Simulation summary

We ran RPBE on rescaled PBEsol geometries on the surface step with line direction [11̄0] on the (110) plane of cubic Mo in Im3̄m, cubic (vicinal model: unreconstructed (9 9 2̄), single-height steps, terrace width = 14.1 Å) (remark: such dipoles came out smaller than the few measured ones) and found that its step dipole moment per period (positive if it lowers the work function) is 0.337 D. We ran r2SCAN+rVV10 on rescaled PBEsol geometries on the loosely packed step along the [112̄] direction on the (111) facet of CoSi₂ (CaF2 structure, single-trilayer step on unreconstructed (153) vicinal, complete Si/Co/Si terraces of width 5.6 Å, minimum-energy PBEsol edge termination at the center of the chemical potential window, 5-coordinate Si as its least coordinated site, 1 additional Si per edge repeat compared with bulk plus terraces) (remark: such dipoles came out smaller than the few measured ones) and found that its step dipole moment per period (positive if it lowers the work function) is 0.321 D. When the surface step with line direction [11̄0] on the (110) plane of cubic NiAl in Pm3̄m, cubic ((4 4 1̄) vicinal model, 11.4 Å terrace width, non-reconstructed one-layer step, energetically preferred edge termination in PBEsol halfway between the chemical potential limits, 7-coordinate Al as its lowest-coordinated atom, aluminum surplus of 0.5 atoms per edge repeat referenced to crystal and terraces) is calculated with RPBE on rescaled PBEsol geometries (remark: such dipoles came out smaller than the few measured ones), the step dipole moment per period (positive if it lowers the work function) is 0.186 D.